Computed values

Crystal  Space group  System  Theory  Remark  Result
Al  Fm-3m  in uniaxial strain normal to (100), lateral lattice held  r²SCAN  -  deformation energy ΔE at 1.2% strain in tension 1.0 meV atom⁻¹; deformation energy ΔE at 3% strain in tension 6.0 meV atom⁻¹; deformation energy ΔE at 6% strain in tension 22.2 meV atom⁻¹; deformation energy ΔE at 9% strain in tension 46.3 meV atom⁻¹; deformation energy ΔE at 12% strain in tension 76.6 meV atom⁻¹; deformation energy ΔE at 15% strain in tension 111.5 meV atom⁻¹
β-Si3N4 (0001) with surface densities of 6.0 nm⁻² for NH2 and 6.0 nm⁻² for NH  -  Si atom (in C2H9N2Si; bonded to H and 2 N, and to N of the surface) of the adsorbed product of the step N-SiH(NMe2)2* + NH3 → N-SiH(NH2)(NMe2)* + HNMe2 (earlier: SiH(NMe2)3 binds at N-H and loses NMe2 as HNMe2), coverage 0.67 per nm²  PBEsol ΔSCF on r2SCAN+rVV10 geometries  not checked against measurements; the product may have lower forms  core-level Si 2p3/2 binding-energy shift (relative to Si bonded to H and 3 N in gaseous SiH(NMe2)3) -1.09 eV
AlF adsorbed on Mo(111)  -  -  r2SCAN+rVV10//rev-vdW-DF2  the same calculation in rev-vdW-DF2 missed its lab check  surface binding energy of the adsorbate, E_b (negative if bound) -3.73 eV; reaction energy of formation from solid aluminum, gaseous HF and gaseous H2 -3.28 eV
reaction of Si(OH)2(NH2)2 with H3PO4 in aqueous solution to form NH3 and Si(OH)2(NH2)(OP(O)(OH)2)  -  undissociated molecules at 1 mol/L in pure water, no explicit solvent  ωB97M-V/SMD//B3LYP-D4  checked against only a few measurements  reaction Gibbs energy Δ_rG at 25 °C -52.5 kJ/mol; ΔE_elec of reaction -70.2 kJ/mol
amorphous silicon oxyfluoride (SiOF) whose F atomic fraction is 7% (represented by Si36F8O68)  -  one HCl molecule, at one cell's lowest site, centred 3.12 Å from the nearest atom of the undisturbed glass, closest contact H to F 2.01 Å  r2SCAN+rVV10  not checked against measurements; the glass is a bond-switching model  solution energy (relative to the free gas, negative if bound) -0.48 eV; zero-point vibrational energy (ZPVE) correction to the solution energy 0.03 eV
amorphous SiO2 with 4.1 OH per nm²  -  band of the antisymmetric Si-H stretch of SiH3 bonded to O (one mode per cell) at the reacting site before the step O-H* + O-SiH3* → (O)2SiH2* + H2 (earlier: SiH3(NiPr2) binds at O-H and loses NiPr2 as HNiPr2), 1.5 nm² cell  r2SCAN+rVV10  not checked against measurements; one small patch, and a learned potential made the glass  absolute IR intensity A per cell (E-field perpendicular to the surface) 38 km/mol
a-In–Ga–Zn–O with cation ratio In:Ga:Zn = 5:1:3  -  In atom (bonded to 5 O; to 6 O without the defect; 2.96 Å from the defect) at an O vacancy holding two H (charge 0; as two H on metals; the missing O was bonded to 3 In and 1 Zn; nearest metals In at 2.0 Å, In at 2.5 Å, Zn at 2.5 Å, In at 2.7 Å and In at 2.8 Å)  r²SCAN  such values missed their lab check, which had only other elements; a learned potential made the glass; includes a lasting rearrangement of the glass  quadrupole coupling constant C_Q of ¹¹⁵In 311 MHz; quadrupole asymmetry parameter η 0.55
perovskite SrTiO3 with 1 Zr for Ti in 8 formula units  -  stress-free, space group R3  r2SCAN+rVV10  not checked against measurements  ⟨Sr–X⟩ bond length 2.728 Å; minimum Sr bond distance d_min 2.552 Å; ECoN(Sr) 10.8; max. Sr displacement from ideal site 0.12 Å; ⟨Ti–X⟩ bond length 1.948 Å; minimum Ti bond distance d_min 1.878 Å
ionizing collision of an electron with a free AlH2Cl molecule producing AlHCl + H⁺ + 2e  -  -  r2SCAN-D4//ωB97X-D3(BJ)  not checked against measurements  thermochemical reaction threshold ΔE(0 K) 16.98 eV
gaseous ZnCl(OCH2CF3)  -  name: chloro(2,2,2-trifluoroethoxo)zinc  B2GP-PLYP-D3(BJ)//ωB97X-D3(BJ)  not checked against measurements  vertical ionization potential 10.83 eV; adiabatic IP 10.37 eV; EA_ad 1.10 eV; anion vertical electron detachment energy (VEDE) 2.62 eV
Al/Nb co-substituted Hf0.5Zr0.5O2 (monoclinic, P21/c) with cation fractions of 12.5% and 12.5%, respectively  -  stress-free, one quasi-random Hf12Zr12Al4Nb4O64 cell  r2SCAN+rVV10  not checked against measurements  average high-frequency dielectric constant ε_∞ 4.79
ZrRhGa  P-62m  r2SCAN structure  GGA-PBEsol  -  ballistic conductance per unit area across the (0001) plane 0.560 ×10¹⁵ S/m²; ballistic conductance per unit area across the (10-10) plane 0.311 ×10¹⁵ S/m²; ballistic conductance per unit area across the (11-20) plane 0.315 ×10¹⁵ S/m²; ballistic conductance per unit area across the (10-11) plane 0.519 ×10¹⁵ S/m²
the gas-phase reaction W(iBu)Cl5 → WCl5 + iBu  -  -  PBE0-D3(BJ)  spin-orbit coupling is treated only roughly  reaction enthalpy for bond cleavage at 298 K 91.1 kJ/mol; molar reaction entropy Δ_rS_m at 298 K and 1 bar 210 J/(mol K)
the gas-phase dissociative electron attachment e⁻ + BCl2(dmp) → BCl2⁻ + dmp  -  dmp: 3-dimethylaminopropyl  B2GP-PLYP-D3(BJ)//ωB97X-D3(BJ)  not checked against measurements  thermochemical reaction threshold ΔE(0 K) 4.12 eV
m-hafnium dioxide  -  S-on-O substitution, charge -1, spin 1/2, on the O site with 3 Hf at a mean 2.08 Å, about C1 symmetry, nucleus: Hf with 7 O at 2.05 to 2.24 Å, 3.49 Å from the atom with the most spin  PBEsol on HSE06 geometries  -  N↑ − N↓ in the atom's Voronoi cell 0.018 electrons
an isolated pair of neutral Br and Kr atoms  -  lowest electronic state found, spin-unrestricted  scalar-relativistic r2SCAN  -  ⟨S²⟩ at 0.7 Å 0.75; ⟨S²⟩ at 0.8 Å 0.75; ⟨S²⟩ at 0.9 Å 0.75; ⟨S²⟩ at 1 Å 0.75; ⟨S²⟩ at 1.1 Å 0.75; ⟨S²⟩ at 1.2 Å 0.75
a 3-layer stack of WSe2 in AbA BcB AbA stacking  -  sites lettered from the bottom, anions in capitals, doped by two symmetric gates, carriers at 300 K, atoms held fixed, steps are vacuum above minus below, each extrapolated to the plane midway between the outermost atoms  rev-vdW-DF2 with spin-orbit coupling  the same calculation in r2SCAN+rVV10 missed its lab check  electrostatic potential step at n_e = 3×10¹³ cm⁻² 0.0 mV
rutile SnO2  P42/mnm  Pd on Sn's site  DD-RSH-CAM  -  nearest-neighbour distance d_NN of Pd (neighbour: O), charge +2 1.93 Å; displacement of Pd from the lattice site in charge state +2 0.10 Å; nearest-neighbour distance d_NN of Pd (neighbour: O), charge +1 1.94 Å; displacement of Pd from the lattice site in charge state +1 0.08 Å; nearest-neighbour distance d_NN of Pd (neighbour: O), charge 0 2.00 Å; displacement of Pd from the lattice site in charge state 0 0.00 Å
PO(g) + e⁻ → P(g) + O⁻(g)  -  -  r2SCAN-D4//ωB97X-D3(BJ)  not checked against measurements  thermochemical reaction threshold ΔE(0 K) 4.60 eV
F-covered Rh(111) (9.1 F atoms per nm² on the terrace)  -  etch step *RhF + *F → RhF2(g) (the Rh is an adatom, and takes F from the terrace), 0.99 nm² cell  RPBE//r2SCAN+rVV10  not checked against measurements; another form of the site takes a further ligand with no barrier; its electronic state is in doubt; r2SCAN+rVV10's magnetism here may be an artefact; the open-shell product is less sure  ΔE_rxn (to separated products) 0.06 eV
aqueous [PO4]³⁻  -  tetrahedral, singlet  B3LYP-D4/C-PCM with no outer waters  -  ZPVE 36.1 kJ/mol; harmonic frequency of the symmetric phosphorus–ligand stretching mode 884 cm⁻¹; coordination number of P 4
Sm-doped polar orthorhombic HfO2 (Pca2₁) with Sm on 18.8% of cation sites and charge-compensating vacancies on 4.69% of O sites  -  stress-free, one quasi-random Hf26Sm6O61 cell, single domain, axis 1 the long one and 3 along the polarization as counted from fluorite  r²SCAN  not checked against measurements; the polar phase is strongly distorted  d33 piezoelectric coefficient -1.1 pm/V; d31 piezoelectric coefficient -1.1 pm/V; d32 piezoelectric coefficient -0.7 pm/V; d15 piezoelectric coefficient 2.4 pm/V; d24 piezoelectric coefficient 7.7 pm/V; effective piezoelectric coefficient d33,f of a clamped film along c -1.47 pm/V
a-In–Ga–Zn–O with cation ratio In:Ga:Zn = 4:1:1  -  In atom (bonded to 5 O; 3.88 Å from the defect) at interstitial H (charge -1; as a hydroxyl; nearest metals In at 2.4 Å, In at 2.4 Å, In at 2.5 Å, In at 2.9 Å and Ga at 3.0 Å)  r²SCAN  such values missed their lab check, which had only other elements; a learned potential made the glass; metals trap two of the electrons, and in HSE06 such forms are almost never as stable as charge +1; includes a lasting rearrangement of the glass  quadrupole coupling constant C_Q of ¹¹⁵In 133 MHz; quadrupole asymmetry parameter η 0.88
fluorinated α-Al2O3(0001), with 15.3 bridging F per nm²  -  etch step *AlF3 + *O + HF(g) + HF(g) → *AlF3-F + *O-H + HF(g) (HF splitting its H-F bond over AlF3 and O, with a second HF as the proton's relay), 1.37 nm² cell  HSE06-D3(BJ)//r2SCAN+rVV10  not checked against measurements  E_ads of both molecules together before reaction (negative if bound) -0.49 eV